Computed values

| compound | case | theory | result |
|---|---|---|---|
| pristine Al(111) surface | reaction Me* → CH2* + H* (ligand's decomposition on a metal; following CH4 → Me* + H), 1.10 nm² slab cell | r²SCAN+rVV10 | TS bond length of the C–H bond that is cleaved 1.69 Å; lower-bound estimate of the transition structure's imaginary frequency 1297 cm-1 |
| otherwise clean AlAs(110) surface | reaction C2H5* + H* → C2H6(g) (recombinative desorption) at two top atoms that face each other across a trough (Al-C2H5 and As-H), 1.36 nm² slab cell | r²SCAN+rVV10 | transition-state interatomic distance of the C–H bond made in the reaction 1.53 Å; TS bond length of the Al–C bond that is cleaved 2.11 Å; TS bond length of the As–H bond that is cleaved 1.81 Å; lower-bound estimate of the transition structure's imaginary frequency 1154 cm-1 |